Calculated properties

An O atom (of a hydroxyl; neighbours Ga at 1.87 Å (which has 4 O), Ga at 1.90 Å (4 O); H at 1.000 Å; 1.0 Å from the defect) at interstitial H (charge +1; as a hydroxyl; nearest metals Ga at 2.5 Å, Ga at 2.5 Å, Zn at 2.6 Å, In at 2.9 Å and In at 3.2 Å) in InGaZnO4 in a low-density amorphous state at 4.75 g/cm³ was studied in r2SCAN with half a core hole (remark: such values missed their lab check; a learned potential made the glass; the structure isn't a minimum in HSE06), where its O K-edge XAS onset shift vs. the same atom in the defect-free structure equals 2.64 eV and its defect-induced shift of the same atom's O K-edge absorption centroid equals 1.72 eV. Within LAK with a full core hole on r2SCAN geometries, an O atom (of a hydroxyl; neighbours Ga at 1.96 Å (which has 5 O), Ga at 2.28 Å (5 O), In at 2.28 Å (6 O); H at 0.990 Å; 0.99 Å from the defect) at interstitial H (charge +1; as a hydroxyl; nearest metals Ga at 2.4 Å, In at 2.6 Å, Ga at 2.7 Å, In at 2.7 Å and Ga at 2.8 Å) in amorphous In-Ga oxide (In:Ga = 2:1) (remark: such values missed their lab check; a learned potential made the glass) is found to have an O K-edge XAS onset shift vs. the same atom in the defect-free structure of 1.94 eV and a defect-induced shift of the same atom's O K-edge absorption centroid of 0.76 eV. An O atom (neighbours Ga at 1.89 Å (which has 4 O), Ga at 1.91 Å (5 O), Ga at 1.98 Å (5 O), Zn at 2.12 Å (4 O); 3.74 Å from the defect) at an O vacancy (charge +2; the missing O was bonded to 2 Ga and 1 Zn; nearest metals Zn at 2.2 Å, Ga at 2.9 Å, Ga at 3.4 Å, Ga at 3.4 Å and Zn at 3.4 Å) in amorphous oxide of Ga and Zn in the atomic ratio 2:1 was studied in r2SCAN with a full core hole (remark: such values missed their lab check; a learned potential made the glass; includes a lasting rearrangement of the glass), where its O K-edge XAS onset shift vs. the same atom in the defect-free structure equals -0.51 eV and its defect-induced shift of the same atom's O K-edge absorption centroid equals 0.59 eV. An O atom (neighbours Ga at 1.81 Å (which has 4 O), Ga at 1.92 Å (3 O), In at 2.12 Å (5 O); 2.17 Å from the defect) at an O vacancy (charge 0; the missing O was bonded to 4 Ga; nearest metals Ga at 1.3 Å, Ga at 1.6 Å, Ga at 2.3 Å, Ga at 2.3 Å and Ga at 3.4 Å) in amorphous oxide of In and Ga in the atomic ratio 1:5 was studied in r2SCAN with half a core hole (remark: such values missed their lab check; a learned potential made the glass), where its O K-edge XAS onset shift vs. the same atom in the defect-free structure equals -0.01 eV and its defect-induced shift of the same atom's O K-edge absorption centroid equals -0.70 eV. Within r2SCAN with half a core hole, an O atom (neighbours Zn at 1.91 Å (which has 4 O), Zn at 1.94 Å (4 O), In at 2.01 Å (5 O); 3.25 Å from the defect) at an O vacancy (charge +2; the missing O was bonded to 1 In, 1 Ga and 1 Zn; nearest metals Zn at 2.2 Å, In at 2.2 Å, Ga at 2.3 Å, Zn at 3.3 Å and In at 3.4 Å) in non-crystalline In–Ga–Zn oxide with [In]:[Ga]:[Zn] = 4:2:3 (remark: such values missed their lab check; a learned potential made the glass) is found to have an O K-edge XAS onset shift vs. the same atom in the defect-free structure of -1.65 eV and a defect-induced shift of the same atom's O K-edge absorption centroid of -0.20 eV. The O atom (of those within 4 Å) whose 1s level changes most at an O vacancy (charge 0) in non-crystalline In–Ga–Zn oxide with [In]:[Ga]:[Zn] = 2:3:1 was studied in r2SCAN with half a core hole (remark: such values missed their lab check; a learned potential made the glass; some sites may ionize in a larger cell; some sites include a lasting rearrangement of the glass), where its average defect-induced shift in the oxygen K-edge absorption onset over 32 sites, each referenced to the same atom without the defect equals -0.36 eV, its O K-edge absorption onset shift relative to the same atom without the defect, minimum over 32 sites equals -1.27 eV, its displacement of the oxygen K-edge absorption threshold energy from the same atom's defect-free value, maximum over 32 sites equals 0.47 eV, its 1σ width of the distribution of O K-edge absorption onset shifts over 32 sites equals 0.43 eV, its mean change in the oxygen K-edge X-ray absorption onset energy of the same atom on introducing the defect (6 sites coordinated to 2 In and 1 Ga) equals -0.54 eV and its mean O K-edge threshold shift with respect to the defect-free structure at the same site, 3 sites bonded to 2 In, 1 Ga and 1 Zn equals 0.17 eV.